{"compound": "orthorhombic AuCaCd", "space_group": "Pnma", "system": "r2SCAN-relaxed structure, b < a < c", "method": "DFT-HSE06", "areal ballistic conductance for transport normal to the (111) plane [×10¹⁵ S/m²]": 0.490}
{"compound": "tetragonal Be12Co", "space_group": "I4/mmm", "system": "r2SCAN-optimized geometry", "method": "DFT-PBEsol", "areal ballistic conductance for transport normal to the (001) plane [×10¹⁵ S/m²]": 0.380, "areal ballistic conductance for transport normal to the (100) plane [×10¹⁵ S/m²]": 0.364, "areal ballistic conductance for transport normal to the (110) plane [×10¹⁵ S/m²]": 0.360, "areal ballistic conductance for transport normal to the (101) plane [×10¹⁵ S/m²]": 0.392, "areal ballistic conductance for transport normal to the (111) plane [×10¹⁵ S/m²]": 0.397}
{"compound": "orthorhombic PdSn", "system": "r2SCAN-relaxed structure, b < a < c", "method": "DFT-PBEsol", "areal ballistic conductance for transport normal to the (111) plane [×10¹⁵ S/m²]": 0.470}
{"compound": "orthorhombic In3Ir", "space_group": "Pnma", "system": "relaxed using the r2SCAN functional, c the shortest axis and b the longest", "method": "DFT-r2SCAN", "areal ballistic conductance for transport normal to the (001) plane [×10¹⁵ S/m²]": 0.362, "areal ballistic conductance for transport normal to the (100) plane [×10¹⁵ S/m²]": 0.349, "areal ballistic conductance for transport normal to the (010) plane [×10¹⁵ S/m²]": 0.371, "areal ballistic conductance for transport normal to the (110) plane [×10¹⁵ S/m²]": 0.336, "areal ballistic conductance for transport normal to the (101) plane [×10¹⁵ S/m²]": 0.344, "areal ballistic conductance for transport normal to the (011) plane [×10¹⁵ S/m²]": 0.351}
{"compound": "orthorhombic BaLi2Si", "space_group": "Pmmn", "system": "structure optimized with r2SCAN, axes chosen so that b > c > a", "method": "DFT-r2SCAN", "remark": "its Fermi surface is small, so slight doping could change this greatly", "areal ballistic conductance for transport normal to the (111) plane [×10¹⁵ S/m²]": 0.0383}
{"compound": "hexagonal Ga4LiY", "space_group": "P-6m2", "system": "r2SCAN-optimized geometry", "method": "DFT-r2SCAN", "areal ballistic conductance for transport normal to the (0001) plane [×10¹⁵ S/m²]": 0.0696, "areal ballistic conductance for transport normal to the (10-10) plane [×10¹⁵ S/m²]": 0.0826, "areal ballistic conductance for transport normal to the (11-20) plane [×10¹⁵ S/m²]": 0.0831, "areal ballistic conductance for transport normal to the (10-11) plane [×10¹⁵ S/m²]": 0.0819}
{"compound": "A15 Mo3Os", "system": "r2SCAN-optimized geometry", "method": "r2SCAN + SOC", "areal ballistic conductance for transport normal to the (001) plane [×10¹⁵ S/m²]": 0.761, "areal ballistic conductance for transport normal to the (110) plane [×10¹⁵ S/m²]": 0.813, "areal ballistic conductance for transport normal to the (111) plane [×10¹⁵ S/m²]": 0.839}
{"compound": "orthorhombic AuGeNa", "space_group": "Imm2", "system": "r²SCAN geometry, a < b < c setting", "method": "DFT-HSE06", "areal ballistic conductance for transport normal to the (001) plane [×10¹⁵ S/m²]": 0.386, "areal ballistic conductance for transport normal to the (100) plane [×10¹⁵ S/m²]": 0.498, "areal ballistic conductance for transport normal to the (010) plane [×10¹⁵ S/m²]": 0.279, "areal ballistic conductance for transport normal to the (110) plane [×10¹⁵ S/m²]": 0.442, "areal ballistic conductance for transport normal to the (101) plane [×10¹⁵ S/m²]": 0.477, "areal ballistic conductance for transport normal to the (011) plane [×10¹⁵ S/m²]": 0.340}
{"compound": "hexagonal CaNi2Zn3", "space_group": "P6/mmm", "system": "r2SCAN-optimized geometry", "method": "LAK", "areal ballistic conductance for transport normal to the (0001) plane [×10¹⁵ S/m²]": 0.697, "areal ballistic conductance for transport normal to the (10-10) plane [×10¹⁵ S/m²]": 0.426, "areal ballistic conductance for transport normal to the (11-20) plane [×10¹⁵ S/m²]": 0.418, "areal ballistic conductance for transport normal to the (10-11) plane [×10¹⁵ S/m²]": 0.694}
{"compound": "B33 HfNi", "system": "structure optimized with r2SCAN, axes chosen so that b > c > a", "method": "DFT-PBEsol", "areal ballistic conductance for transport normal to the (111) plane [×10¹⁵ S/m²]": 0.560}
{"compound": "orthorhombic LaNiSi2", "space_group": "Cmcm", "system": "relaxed using the r2SCAN functional, c the shortest axis and b the longest", "method": "DFT-HSE06", "areal ballistic conductance for transport normal to the (001) plane [×10¹⁵ S/m²]": 0.577, "areal ballistic conductance for transport normal to the (100) plane [×10¹⁵ S/m²]": 0.496, "areal ballistic conductance for transport normal to the (010) plane [×10¹⁵ S/m²]": 0.391, "areal ballistic conductance for transport normal to the (110) plane [×10¹⁵ S/m²]": 0.495, "areal ballistic conductance for transport normal to the (101) plane [×10¹⁵ S/m²]": 0.524, "areal ballistic conductance for transport normal to the (011) plane [×10¹⁵ S/m²]": 0.571}
{"compound": "MgAlSi", "space_group": "Pnma", "system": "r2SCAN structure, axes b < a < c", "method": "LAK", "areal ballistic conductance for transport normal to the (111) plane [×10¹⁵ S/m²]": 0.554}
{"compound": "hexagonal close-packed Re", "method": "DFT-PBEsol", "remark": "not checked against measurements; the lattice has imaginary phonons at 295 K in one or more functionals", "areal ballistic conductance for transport normal to the (0001) plane [×10¹⁵ S/m²]": 1.54, "areal ballistic conductance for transport normal to the (10-10) plane [×10¹⁵ S/m²]": 1.16, "areal ballistic conductance for transport normal to the (11-20) plane [×10¹⁵ S/m²]": 1.16, "areal ballistic conductance for transport normal to the (10-11) plane [×10¹⁵ S/m²]": 1.26, "⟨G/A⟩ in the ballistic limit, averaged over all plane normals [×10¹⁵ S/m²]": 1.29}
{"compound": "orthorhombic PtSc2", "space_group": "Pnma", "system": "r2SCAN-relaxed structure, b < a < c", "method": "DFT-PBEsol", "areal ballistic conductance for transport normal to the (001) plane [×10¹⁵ S/m²]": 0.371, "areal ballistic conductance for transport normal to the (100) plane [×10¹⁵ S/m²]": 0.266, "areal ballistic conductance for transport normal to the (010) plane [×10¹⁵ S/m²]": 0.436, "areal ballistic conductance for transport normal to the (110) plane [×10¹⁵ S/m²]": 0.394, "areal ballistic conductance for transport normal to the (101) plane [×10¹⁵ S/m²]": 0.314, "areal ballistic conductance for transport normal to the (011) plane [×10¹⁵ S/m²]": 0.418}
{"compound": "orthorhombic CaMgPb", "space_group": "Pnma", "system": "r2SCAN-relaxed structure, b < a < c", "method": "DFT-PBEsol", "remark": "its Fermi surface is small, so slight doping could change this greatly", "areal ballistic conductance for transport normal to the (111) plane [×10¹⁵ S/m²]": 0.0482}
{"compound": "orthorhombic BNbNi", "space_group": "Cmcm", "system": "relaxed using the r2SCAN functional, c the shortest axis and b the longest", "method": "DFT-HSE06", "areal ballistic conductance for transport normal to the (001) plane [×10¹⁵ S/m²]": 0.424, "areal ballistic conductance for transport normal to the (100) plane [×10¹⁵ S/m²]": 0.445, "areal ballistic conductance for transport normal to the (010) plane [×10¹⁵ S/m²]": 0.268, "areal ballistic conductance for transport normal to the (110) plane [×10¹⁵ S/m²]": 0.440, "areal ballistic conductance for transport normal to the (101) plane [×10¹⁵ S/m²]": 0.422, "areal ballistic conductance for transport normal to the (011) plane [×10¹⁵ S/m²]": 0.417}
{"compound": "δ-Al3Pd2", "space_group": "P-3m1", "system": "r2SCAN-optimized geometry", "method": "DFT-r2SCAN", "areal ballistic conductance for transport normal to the (0001) plane [×10¹⁵ S/m²]": 0.433, "areal ballistic conductance for transport normal to the (10-10) plane [×10¹⁵ S/m²]": 0.551, "areal ballistic conductance for transport normal to the (11-20) plane [×10¹⁵ S/m²]": 0.543, "areal ballistic conductance for transport normal to the (10-11) plane [×10¹⁵ S/m²]": 0.523}
{"compound": "W2CoB2", "space_group": "Immm", "method": "DFT-PBEsol", "remark": "not checked against measurements", "areal ballistic conductance for transport normal to the (001) plane [×10¹⁵ S/m²]": 0.558, "areal ballistic conductance for transport normal to the (100) plane [×10¹⁵ S/m²]": 0.717, "areal ballistic conductance for transport normal to the (010) plane [×10¹⁵ S/m²]": 0.805, "areal ballistic conductance for transport normal to the (110) plane [×10¹⁵ S/m²]": 0.738, "areal ballistic conductance for transport normal to the (101) plane [×10¹⁵ S/m²]": 0.694, "areal ballistic conductance for transport normal to the (011) plane [×10¹⁵ S/m²]": 0.745}
{"compound": "tetragonal Be2Nb3", "space_group": "P4/mbm", "method": "DFT-HSE06", "remark": "not checked against measurements", "areal ballistic conductance for transport normal to the (001) plane [×10¹⁵ S/m²]": 0.860, "areal ballistic conductance for transport normal to the (100) plane [×10¹⁵ S/m²]": 0.707, "areal ballistic conductance for transport normal to the (110) plane [×10¹⁵ S/m²]": 0.646, "areal ballistic conductance for transport normal to the (101) plane [×10¹⁵ S/m²]": 0.843, "areal ballistic conductance for transport normal to the (111) plane [×10¹⁵ S/m²]": 0.820, "⟨G/A⟩ in the ballistic limit, averaged over all plane normals [×10¹⁵ S/m²]": 0.759}
{"compound": "orthorhombic Ni3Sb", "system": "structure optimized with r2SCAN, axes chosen so that b > c > a", "method": "r2SCAN + SOC", "areal ballistic conductance for transport normal to the (001) plane [×10¹⁵ S/m²]": 0.849, "areal ballistic conductance for transport normal to the (100) plane [×10¹⁵ S/m²]": 0.963, "areal ballistic conductance for transport normal to the (010) plane [×10¹⁵ S/m²]": 0.720, "areal ballistic conductance for transport normal to the (110) plane [×10¹⁵ S/m²]": 0.914, "areal ballistic conductance for transport normal to the (101) plane [×10¹⁵ S/m²]": 0.950, "areal ballistic conductance for transport normal to the (011) plane [×10¹⁵ S/m²]": 0.786}
{"compound": "Sr3In11", "space_group": "Immm", "system": "r2SCAN structure, axes a < b < c", "method": "DFT-HSE06", "areal ballistic conductance for transport normal to the (001) plane [×10¹⁵ S/m²]": 0.354, "areal ballistic conductance for transport normal to the (100) plane [×10¹⁵ S/m²]": 0.384, "areal ballistic conductance for transport normal to the (010) plane [×10¹⁵ S/m²]": 0.315, "areal ballistic conductance for transport normal to the (110) plane [×10¹⁵ S/m²]": 0.378, "areal ballistic conductance for transport normal to the (101) plane [×10¹⁵ S/m²]": 0.380, "areal ballistic conductance for transport normal to the (011) plane [×10¹⁵ S/m²]": 0.344}
{"compound": "hexagonal AlB2", "space_group": "P6/mmm", "system": "r2SCAN-optimized geometry", "method": "DFT-HSE06", "areal ballistic conductance for transport normal to the (0001) plane [×10¹⁵ S/m²]": 0.998, "areal ballistic conductance for transport normal to the (10-10) plane [×10¹⁵ S/m²]": 0.752, "areal ballistic conductance for transport normal to the (11-20) plane [×10¹⁵ S/m²]": 0.714, "areal ballistic conductance for transport normal to the (10-11) plane [×10¹⁵ S/m²]": 0.817}
{"compound": "tetragonal SiZr2", "space_group": "I4/mcm", "system": "r2SCAN-optimized geometry", "method": "DFT-PBEsol", "areal ballistic conductance for transport normal to the (001) plane [×10¹⁵ S/m²]": 0.538, "areal ballistic conductance for transport normal to the (100) plane [×10¹⁵ S/m²]": 0.312, "areal ballistic conductance for transport normal to the (110) plane [×10¹⁵ S/m²]": 0.307, "areal ballistic conductance for transport normal to the (101) plane [×10¹⁵ S/m²]": 0.477, "areal ballistic conductance for transport normal to the (111) plane [×10¹⁵ S/m²]": 0.440}
{"compound": "PtTe2", "space_group": "P-3m1", "system": "r2SCAN structure", "method": "r2SCAN + SOC", "remark": "without dispersion, so weakly bound layers or chains may lie too far apart", "areal ballistic conductance for transport normal to the (0001) plane [×10¹⁵ S/m²]": 0.328, "areal ballistic conductance for transport normal to the (10-10) plane [×10¹⁵ S/m²]": 0.306, "areal ballistic conductance for transport normal to the (11-20) plane [×10¹⁵ S/m²]": 0.309, "areal ballistic conductance for transport normal to the (10-11) plane [×10¹⁵ S/m²]": 0.309}